Computed values

Crystal; Symmetry; System; Theory; Remark; Segregation energy per Cu atom from the bulk to the relaxed fracture surface (negative for an embrittler) [eV]; Relative change in relaxed work of separation with respect to the pure crystal [%]; Ideal work of separation to form two relaxed surfaces [J m-2]
GaN; P6_3mc, No. 186; (10-10) cleavage through a layer of interstitial Cu, hexagonal wurtzite, copper sheet concentration 1.51 atoms per nm² or 1 for every 4 primitive 2D cells, uncharged cell, split between atomic planes spaced 1.84 Å, each surface exposing both Ga and N; HSE06 on r²SCAN geometries; not checked against measurements; -4.60; -31.1; 2.47